First-principles data

Task: estimate the r2SCAN+rVV10 result for the band of the bend of OH bonded to Si (mixed with the motion of the slab's own bonds; the lower in wavenumber of 2 such; one mode per cell) at the reacting site after the step O-HfCl3* + N2H4 → O-HfCl2(NHNH2)* + HCl (earlier: HfCl4 binds at O-H and loses Cl as HCl) on hydroxylated α-cristobalite SiO2(101) (single silanols, 4.9 OH/nm²) (A_cell = 1.6 nm²) (remark: the product may have lower forms; less sure, as it couples to atoms that were held).
Answer: share of the named motion in the band 70 %

Task: estimate the r2SCAN+rVV10 result for the band of the bend of CH bonded to two C and Mo (mixed with the C-C stretch of CH bonded to two C and Mo; the higher in wavenumber of 2 such; one mode per cell) at the reacting site after the step RuCp2 → Ru(C5H5)* + C5H5* on Mo(110) (clean) (A_cell = 1.1 nm²) (remark: the product may have lower forms).
Answer: share of the named motion in the band 50 %

Q: What does r2SCAN+rVV10 give for the band of the twist of SiH2 bonded to two O (one mode per cell) at the reacting site after the step O-SiH2(NHtBu)* + H2O → O-SiH2(OH)* + tBuNH2 (earlier: SiH2(NHtBu)2 binds at O-H and loses NHtBu as tBuNH2) on amorphous InGaZnO4 surface carrying 6.9 × 10¹⁴ OH/cm² (A_cell = 1.2 nm²) (remark: one small patch, and a learned potential made the glass; the product may have lower forms)?
A: The share of the named motion in the band is 71 %.

Q: What does r2SCAN+rVV10 give for the band of the twist of NH2 bonded to Hf and Si (mixed with the wag of NH2 bonded to Hf and Si; 2 modes per cell) at the reacting site before the step N-HfCl3* + N2H4 → N-HfCl2(NHNH2)* + HCl (earlier: HfCl4 binds at N-H and loses Cl as HCl) on β-Si3N4(0001) with 6.0 NH2 and 6.0 NH per nm² (1.5 nm² cell)?
A: The share of the named motion in the band is 67 %.